compound & space group & case & theory & lowest optical phonon at the zone centre (negative if imaginary) [cm⁻¹] \\
\hline
magnesium metasilicate (MgSiO3) & Ibam & +2.25% shear deformation between [001] and [010] & PET-OMat-S (machine-learned potential) & 22.21 \\